trigonal intermetallic Y2Pt4InGa(10-10) surface (space group P-3m1), film 11.5 angstroms in thickness by PBEsol => surface energy 1.79 J/m²
orthorhombic SrAgAl2Si (strontium silver aluminum silicide) (space group Imm2), (100) slab, film 8.4 angstroms in thickness by PET-OMat-S (machine-learned potential) => surface energy 0.85 J/m²
monoclinic Sn5S6 (tin sulfide) (space group C2/m), (010) slab, film 5.6 angstroms in thickness by r2SCAN+rVV10 => surface energy 0.77 J/m²
hexagonal TiNbCAs(11-20) surface (space group P-6m2), film 8.1 angstroms in thickness by r2SCAN (remark: doubtful: it includes the strain energy of another functional's geometry) => surface energy 2.29 J/m²
rhombohedral MgCdS2 (magnesium cadmium sulfide) (space group R3m), (11-20) slab, film 8.1 angstroms in thickness by r2SCAN+D3(BJ)-ATM => surface energy 0.65 J/m²
tetragonal intermetallic CaRhGa3(100) surface (space group I4mm), film 10.5 angstroms in thickness by HSE06 (remark: doubtful: it includes the strain energy of another functional's geometry) => surface energy 1.01 J/m²
trigonal intermetallic Rh3NiAl6(11-20) surface (space group P3m1), film 6.2 angstroms in thickness by PET-OMat-S (machine-learned potential) => surface energy 1.51 J/m²
rhombohedral intermetallic PtNi3(11-20) surface (space group R-3m), film 5.2 angstroms in thickness by MACE-MPA-0 (machine-learned potential) => surface energy 2.14 J/m²
monoclinic Cs2K2OsO4 (cesium potassium osmium oxide) (space group C2/m), (010) slab, film 12.8 angstroms in thickness by HSE06 => surface energy 0.42 J/m²
hexagonal intermetallic Pt2Pd7(10-10) surface (space group P-62m), film 19.7 angstroms in thickness by EAM (force field) => surface energy 1.90 J/m²
trigonal Pb2Sn4S3Se3(10-10) surface (space group P-3m1), film 7.2 angstroms in thickness by r2SCAN+rVV10 => surface energy 0.40 J/m²
Li8Pb3 (space group C2/m), (110) surface, 12.1 Å film by HSE06 (remark: doubtful: it includes the strain energy of another functional's geometry) => surface energy 0.72 J/m²
AgInSe2 (space group Pna21), (010) surface, 12.8 Å film by optB86b-vdW (remark: doubtful: it includes the strain energy of another functional's geometry) => surface energy 0.40 J/m²
tetragonal BaPd2InGe (barium palladium indium germanide) (space group P4/nmm), (100) slab, film 9.0 angstroms in thickness by PET-OMAD-S (machine-learned potential) => surface energy 0.73 J/m²
tetragonal intermetallic PdCuIn4(100) surface (space group I422), film 9.9 angstroms in thickness by r2SCAN+SOC (remark: doubtful: it includes the strain energy of another functional's geometry) => surface energy 0.77 J/m²
cubic intermetallic Sr2MgZn(110) surface (space group Fm-3m), film 11.2 angstroms in thickness by r2SCAN+D3(BJ)-ATM => surface energy 0.60 J/m²
hexagonal intermetallic ZrV2(10-10) surface (space group P63/mmc), film 4.5 angstroms in thickness by HSE12s (remark: doubtful: it includes the strain energy of another functional's geometry) => surface energy 1.87 J/m²
orthorhombic Ag3SiTe4(010) surface (space group Pmn21), film 7.6 angstroms in thickness by r2SCAN => surface energy 0.14 J/m²
tetragonal intermetallic TiNbMnRu(110) surface (space group P4mm), film 6.4 angstroms in thickness by PET-OMat-S (machine-learned potential) => surface energy 2.49 J/m²
orthorhombic Cd3HgS4 (cadmium mercury sulfide) (space group Pmn21), (010) slab, film 14.3 angstroms in thickness by PET-OMAD-S (machine-learned potential) => surface energy 0.30 J/m²
Pt2Ni3Al5 (space group P4/mmm), (110) surface, 4.2 Å film by optPBE-vdW (remark: doubtful: it includes the strain energy of another functional's geometry) => surface energy 1.38 J/m²
tetragonal intermetallic Co8Au(001) surface (space group I4/mmm), film 5.3 angstroms in thickness by HISS (remark: doubtful: it includes the strain energy of another functional's geometry) => surface energy 1.31 J/m²
hexagonal intermetallic ScAuIn(11-20) surface (space group P-6m2), film 11.6 angstroms in thickness by LDA (remark: doubtful: it includes the strain energy of another functional's geometry) => surface energy 1.54 J/m²
orthorhombic Gd2ZrO5 (gadolinium zirconium oxide) (space group Cmcm), (001) slab, film 5.4 angstroms in thickness by PBEsol => surface energy 1.30 J/m²